Calculated properties

r2SCAN meta-GGA gives a neutral N-on-P antisite (N_P) in Ga₄AlN₄P (Imm2) (supercell of 50 atoms) an average nearest-neighbor outward relaxation at the defect site of -0.285 Å and a largest displacement magnitude among host-lattice atoms of 0.288 Å.